We ran r2SCAN+SOC on Sn3Se2Cl2 (space group C2/m) and found that its spin splitting of the valence band is 0.00 meV, its spin-splitting coefficient αVB is 0.00 eV Å, its conduction-band spin splitting is 0.00 meV and its k-linear conduction-band spin-splitting coefficient is 0.00 eV Å.
We ran r2SCAN+SOC on CeLi2Br6 (space group P-31m) and found that its spin splitting of the valence band is 0.00 meV, its spin-splitting coefficient αVB is 0.00 eV Å, its conduction-band spin splitting is 0.00 meV and its k-linear conduction-band spin-splitting coefficient is 0.00 eV Å.
When C3H5N5O (space group P21/c) is calculated with r2SCAN+SOC, the spin splitting of the valence band is 0.00 meV, the spin-splitting coefficient αVB is 0.00 eV Å, the conduction-band spin splitting is 0.00 meV and the k-linear conduction-band spin-splitting coefficient is 0.00 eV Å.
We ran r2SCAN+SOC on BeAg3F5 (space group I4/mcm) and found that its spin splitting of the valence band is 0.00 meV, its spin-splitting coefficient αVB is 0.00 eV Å, its conduction-band spin splitting is 0.00 meV and its k-linear conduction-band spin-splitting coefficient is 0.00 eV Å.
We ran r2SCAN+SOC on C13H11BrO2 (space group P21) and found that its spin splitting of the valence band is 2 meV and its conduction-band spin splitting is 0.00 meV.
When Zn3SbBr3 (space group Pm) is calculated with r2SCAN+SOC, the spin splitting of the valence band is 0.00 meV, the spin-splitting coefficient αVB is 0.36 eV Å, the conduction-band spin splitting is 0.00 meV and the k-linear conduction-band spin-splitting coefficient is 0.24 eV Å.
When C22H34Al2N2 (space group P-1) is calculated with r2SCAN+SOC, the spin splitting of the valence band is 0.00 meV, the spin-splitting coefficient αVB is 0.00 eV Å, the conduction-band spin splitting is 0.00 meV and the k-linear conduction-band spin-splitting coefficient is 0.00 eV Å.
We ran r2SCAN+SOC on C7H9FO2 (space group C2/c) and found that its spin splitting of the valence band is 0.00 meV, its spin-splitting coefficient αVB is 0.00 eV Å, its conduction-band spin splitting is 0.00 meV and its k-linear conduction-band spin-splitting coefficient is 0.00 eV Å.